DFT results

crystal; case; theory; remark; Δφ_Bn on switching P from pointing toward the electrode to pointing away from it [eV]
a shorted capacitor of polar (Pca21) Hf0.5Zr0.5O2 (001) between HfN(110) electrodes; 8 cation planes thick, ordered alloy, rock-salt HfN strained to fit the film, abrupt single-domain model, polarization counted from cubic fluorite; PBEsol on r²SCAN+rVV10 geometries; "the same calculation in r2SCAN+rVV10 missed its lab check; the electrode is strained by up to 5.1%; a band edge may be pinned at the Fermi level; electrons in the film probably pin an interface's barrier; includes any change in the interface's bonding"; 0.55